We ran DFT (r2SCAN) on K3PO4 (TKP) (space group No. 62) and found that its r2SCAN gap without SOC is 4.76 eV.

We ran DFT (r2SCAN) on TbNi12B6 (space group R-3m) and found that its terbium 5d occupation number per atom is 2.0, its EF-referenced center of mass of the occupied Tb 5d partial DOS is -3.22 eV, its nickel 3d occupation number per atom is 8.8, its EF-referenced center of mass of the occupied Ni 3d partial DOS is -2.53 eV, its boron 2p occupation number per atom is 2.7 and its EF-referenced center of mass of the occupied B 2p partial DOS is -4.71 eV.

When La4GeSb2 (space group No. 122) is calculated with r²SCAN+rVV10, the minimum lanthanum–germanium bond distance d_min is 3.05 angstrom and the minimum lanthanum–antimony bond distance d_min is 3.21 angstrom.

When YPd4In2Ga (space group No. 166) is calculated with DFT (r2SCAN), the average QTAIM atomic volume of Y is 14.3 Å³, the average QTAIM atomic volume of Pd is 19.8 Å³, the average QTAIM atomic volume of In is 17.8 Å³ and the average QTAIM atomic volume of Ga is 13.4 Å³.